InSn₂Sb₃ (I4/mmm), selenium replacing antimony (next to 1 In and 5 Sn), 1 in 15 / LDA (remark: doubtful: it includes the strain energy of another functional's geometry) / substitution energy: -0.81 eV
RhPtGe (F4̄3m), (110) surface, 10.1 Å film / HSE06 / work function: 4.90 eV
O1-NiO2 (P-3m1), Zn substituting for Ni, 16.7% Zn / r²SCAN+D3(BJ) / unit-cell parameter a: 2.807 Å / average distance from the dopant site to its 6 nearest neighbors: 1.956 Å / change in cell volume per atom: 1.365 %
LuCuAs₂ (P4/nmm) / HSE06 / near-Fermi-level density of states (DOS, window half-width ≈ 0.2 eV): 0.150 states/eV per atom
NbSe2 (P-6m2), Ir substituting for Nb (site 1 of 3), 1 in 12 / rev-vdW-DF2 / near-Fermi-level density of states (DOS, window half-width ≈ 0.4 eV): 0.650 states/eV per atom
TaSnPt2Se8 (Pm), sheet, 1 layer / HSE06+D3(BJ) (remark: doubtful: it includes the strain energy of another functional's geometry) / formation enthalpy: -0.34 eV atom⁻¹
Hf₃Ti₃CuTe₂ (P6̄2m) / PET-OMAD-S (machine-learned potential) / formation enthalpy: -0.38 eV atom⁻¹
Pt3Te8 (R-3), (0001) surface, 7.2 Å film / HISS / near-Fermi-level density of states (DOS, window half-width ≈ 0.2 eV): 0.284 states/eV per atom
Fe₄Ni (R3̄m), (101̄1) surface, 4.2 Å film / r²SCAN+rVV10 / calculated band-gap energy: 0.00 eV
Ca₂SCl₂ (P3̄m1) / rVV10 / V/N: 25.6 Å³ per atom
Zn₆S₅Se (C2), neutral selenium self-interstitial, 36-atom cell, from the pure elements / r2SCAN / ΔE_f: 2.86 eV
Ti₁₀Ga₆C (P3̄1m), tantalum replacing titanium (site 1 of 3), 10% Ta / mBEEF / near-Fermi-level density of states (DOS, window half-width ≈ 0.4 eV): 0.809 states/eV per atom